1. clean α-Al<sub>2</sub>O<sub>3</sub>(0001) surface, surface Al atom (bonded to 3 O, and to O of the adsorbate; 0.2 Å above the adsorbate-free surface's top heavy atom) beside reacted SiMe3(OH) (split into C2H7OSi (on Al and O) and CH3 (on Al)), coverage 0.73 per nm²: HSE06 ΔSCF on r²SCAN+rVV10 geometries (remark: its lab check passed, but had no case like this; other products may be lower) Al 2p3/2 core-level shift with respect to the substrate line 0.01 eV